Calculated properties

With r²SCAN+rVV10, we obtain for Hg2SeBrCl (space group C2/m, #12) a mean Bader charge (Hg) of 0.59 e, a mean Bader charge (Se) of -0.19 e, a mean Bader charge (Br) of -0.49 e and a mean Bader charge (Cl) of -0.50 e.
Calculations on vanadium(IV) sulfate (space group P1, #1) with r²SCAN+U yield a mean electron effective mass of 6.50 electron masses.
With DFT-r2SCAN, we obtain for ZnPdRuSc (space group Pmmm, #47) a states at the Fermi level of 0.37 per eV per atom.
With DFT-r2SCAN, we obtain for ZnTa3N (space group Cmcm, #63) a nearest neighbours (Ta–N) of 2.14 Å and a nearest neighbours (Ta–Zn) of 2.63 Å.
With DFT-r2SCAN, we obtain for the 119Sn nuclear gamma resonance (NGR) spectrum of SrZnSnP2O8 (space group P-1, #2) an isomer shift against CaSnO3 or SnO2 (Sn) of 3.08 mm/s, a quadrupole splitting (Sn) of 2.08 mm/s, a field gradient Vzz (Sn) of -24.9 ×10²¹ V/m² and a field gradient's asymmetry (Sn) of 0.15.
With r²SCAN+U, we obtain for Mg3MnO8B2 (space group C2/m, #12) an electron mass (along b) of 4.0 m_e and an electron mass (at 5° from c) of 21 m_e.
With DFT-r2SCAN, we obtain for RhTi2Hf (space group Immm, #71) a mean Bader basin volume (Hf) of 17.1 Å³, a mean Bader basin volume (Ti) of 13.4 Å³ and a mean Bader basin volume (Rh) of 24.4 Å³.
With DFT-r2SCAN, we obtain for AgNa6F12 (space group R-3, #148) a states at the Fermi level per eV per atom of its element (Ag 4d) of 0.65 and a states at the Fermi level per eV per atom of its element (F 2p) of 0.15.